Calculated properties

Task: estimate the r²SCAN+rVV10 result for a C dangling bond back-bonded to three Si atoms near the interface of SiO2 on the polar faces of 4H-SiC (model 3) (0.8 Å into the 4H-SiC from interface 2, the C face, (000-1), of 4H-SiC against SiO2, total charge 0, reaction: C• + H2 → C-H + H) (remark: one path at one site in one model; the same calculation in HSE06 missed its lab check).
Answer: E_a (forward) 0.61 eV, back-reaction barrier, E_b,rev 0.48 eV and energy difference between final and initial states, E_f − E_i 0.13 eV

Task: estimate the HSE result for an O vacancy near the interface of amorphous Al2O3 on amorphous InGaZnO4 (6.4 Å into the amorphous InGaZnO4 from interface 1, total charge +1, reaction: H in the O vacancy → the vacancy + H on a nearby anion) (remark: one path at one site in one model; an end point may not be fully relaxed; may include a change elsewhere in the stack; the path dips below its start; not checked against measurements).
Answer: E_a (forward) 0.96 eV

Q: What does r²SCAN give for an O vacancy near the interface of amorphous Al2O3 on bixbyite In2O3(001) (0.0 Å into the amorphous Al2O3 from interface 2, total charge +1, reaction: H in the O vacancy → the vacancy + H on a nearby anion) (remark: one path at one site in one model; not checked against measurements)?
A: The E_a (forward) is 1.86 eV.

Q: What does r²SCAN give for an O vacancy near an interface of the HfO2/SiO2/Si(001) stack (0.7 Å into the amorphous SiO2 from interface 1, the upper (001) face of Si against SiO2, total charge 0, reaction: Si-Si + HF → Si-F + H-Si) (remark: one path at one site in one model; an end point may not be fully relaxed; the reactants have a lower arrangement; not checked against measurements)?
A: The E_a (forward) is 1.08 eV and the energy difference between final and initial states, E_f − E_i is -1.72 eV.

Q: What does r²SCAN give for a N3≡Ga• dangling bond near the SiO2/Al0.25Ga0.75N polar-face interfaces (0.6 Å into the Al0.25Ga0.75N from interface 1, the metal face, (0001), of Al0.25Ga0.75N against SiO2, total charge +1, reaction: Ga-H + H on an anion → bare Ga + H2) (remark: one path at one site in one model; the reactants have a lower arrangement; not checked against measurements)?
A: The E_a (forward) is 0.29 eV and the energy difference between final and initial states, E_f − E_i is 0.22 eV.

Task: estimate the r²SCAN+rVV10 result for a Si dangling bond (backed by two O and one Si) near the interface of SiO2 on Si(001) (model 2) (0.9 Å into the amorphous SiO2 from interface 1, total charge 0, reaction: Si-H + H2O → Si-OH + H2) (remark: one path at one site in one model; not checked against measurements).
Answer: E_a (forward) 1.45 eV

Q: What does HISS give for a regular As-As bond near the Al2O3/As-terminated In0.5Ga0.5As(001) interface (1.2 Å into the In0.5Ga0.5As from interface 2, the lower As-terminated (001) face of In0.5Ga0.5As against Al2O3, total charge 0, reaction: As-As + H2 → As-H + H-As) (remark: one path at one site in one model; a higher saddle may be missing; more than one step, with one saddle converged; not checked against measurements)?
A: The E_a (forward) is 0.76 eV and the back-reaction barrier, E_b,rev is 0.99 eV.

Q: What does RPBE give for DB_Si (Ge2O back-bond configuration) near the Si0.75Ge0.25(001)/SiO2/HfO2 interface (Si0.75Ge0.25 at the in-plane lattice constant of Si) (0.4 Å into the Si0.75Ge0.25 from interface 4, the lower (001) face of Si0.75Ge0.25 against SiO2, total charge 0, reaction: among the atoms of Si-H + HCl, a step that breaks Si-H, O-H and Hf-Cl and forms Si-Cl and H-H) (remark: one path at one site in one model; a more direct path may be much lower; not checked against measurements)?
A: The E_a (forward) is 1.88 eV.

Task: estimate the LC-ωPBE result for an N-Ga3 dangling bond near the polar GaN/Si3N4 interfaces (0.9 Å into the GaN from interface 2, the N face, (000-1), of GaN against Si3N4, total charge 0, reaction: N• + H2 → N-H + H) (remark: one path at one site in one model; the released atom ends up bonded, not free; an end point may not be fully relaxed; more than one step, with one saddle converged; not checked against measurements).
Answer: E_a (forward) 0.38 eV

Task: estimate the r²SCAN+rVV10 result for near-interfacial V_O in an amorphous HfO2/InGaZnO4 bilayer, both layers amorphous (2.6 Å into the amorphous InGaZnO4 from interface 2, total charge 0, reaction: the O vacancy + H2 → 2 H on its cations) (remark: one path at one site in one model; not checked against measurements).
Answer: E_a (forward) 0.51 eV, back-reaction barrier, E_b,rev 1.06 eV and energy difference between final and initial states, E_f − E_i -0.55 eV

Task: estimate the r²SCAN+rVV10 result for a Si dangling bond (backed by two N and one O) near the interface of Si4O5N2 on Si(001) (4.1 Å into the amorphous Si4O5N2 from interface 1, total charge 0, reaction: Si-H + H2O → Si-OH + H2) (remark: one path at one site in one model; an end point may not be fully relaxed; more than one step, with one saddle converged; not checked against measurements).
Answer: E_a (forward) 0.04 eV and back-reaction barrier, E_b,rev 1.95 eV

Q: What does HSE give for an O vacancy near the interface of amorphous HfO2 on amorphous In3GaZn2O8 (1.2 Å into the amorphous HfO2 from interface 2, total charge +2, reaction: H in the O vacancy + H on a nearby anion → the vacancy + H2) (remark: one path at one site in one model; an end point may not be fully relaxed; may include a change elsewhere in the stack; the reactants have a lower arrangement; not checked against measurements)?
A: The E_a (forward) is 0.72 eV and the energy difference between final and initial states, E_f − E_i is 0.38 eV.

Task: estimate the r²SCAN result for near-interfacial V_O in an amorphous SiO2/InGaZnO4 bilayer, both layers amorphous (6.3 Å into the amorphous InGaZnO4 from interface 2, total charge +1, reaction: H in the O vacancy → the vacancy + H on a nearby anion) (remark: one path at one site in one model; not checked against measurements).
Answer: E_a (forward) 1.39 eV, back-reaction barrier, E_b,rev 0.72 eV and energy difference between final and initial states, E_f − E_i 0.67 eV

Task: estimate the r²SCAN result for a dangling bond on a Ga atom back-bonded to two As and one O, near the interface between Al2O3 and GaAs(001) terminated by Ga (0.8 Å into the GaAs from interface 1, the upper cation-terminated (001) face of GaAs against Al2O3, total charge 0, reaction: Ga-H → H in one of that atom's back bonds) (remark: one path at one site in one model; not checked against measurements).
Answer: E_a (forward) 1.78 eV, back-reaction barrier, E_b,rev 0.28 eV and energy difference between final and initial states, E_f − E_i 1.49 eV

Task: estimate the HISS result for oxygen vacancy (V_O) in the vicinity of the GeO2/Ge(001) interface (1.9 Å into the amorphous GeO2 from interface 1, total charge 0, reaction: Ge-Ge + H2 → Ge-H + H-Ge) (remark: one path at one site in one model; may include a change elsewhere in the stack; not checked against measurements).
Answer: E_a (forward) 2.55 eV, back-reaction barrier, E_b,rev 2.20 eV and energy difference between final and initial states, E_f − E_i 0.35 eV

Q: What does HSE give for near-interfacial V_O in an amorphous Al2O3/InGaZn4O7 bilayer, both layers amorphous (0.1 Å into the amorphous Al2O3 from interface 1, total charge +2, reaction: H in the O vacancy + H on a nearby anion → the vacancy + H2) (remark: one path at one site in one model; an end point may not be fully relaxed; more than one step, with one saddle converged; the path dips below its start; not checked against measurements)?
A: The E_a (forward) is 0.46 eV.